First-principles data

* gaseous SiS, name: silicon monosulfide: ωB97X-D3(BJ) Si-S distance 1.917 Å
* saddle point of the gas-phase CH₃CH₂SH + SiF(OSiH₃)₃ → HF + Si(OSiH₃)₃(SCH₂CH₃) reaction, singlet path; second reactant: a molecular model of a fluoride; surface modeled: silica: ωB97X-D3(BJ) Si-S distance (forming bond) 2.25 Å, Si-S Mayer bond order (forming bond) 0.80
* the reactant complex of the gas-phase reaction CH3CH2SH + Si(OH)3(Si(OH)3) → SiH(OH)3 + Si(OH)3(SCH2CH3), singlet; second reactant: a molecular model of an oxygen vacancy, which is an Si-Si bond; surface modeled: silica: ωB97X-D3(BJ) Si-S distance (bond that the reaction forms) 5.05 Å, Si-S Mayer bond order (bond that the reaction forms) 0.00
* saddle point of the gas-phase CH₃CH₂SH + Si(CH₃)(OSiH₃)₃ → CH₄ + Si(OSiH₃)₃(SCH₂CH₃) reaction, singlet path; second reactant: a molecular model of a methyl; surface modeled: a low-k organosilicate: ωB97X-D3(BJ) Si-S distance (forming bond) 2.44 Å, Si-S Mayer bond order (forming bond) 0.67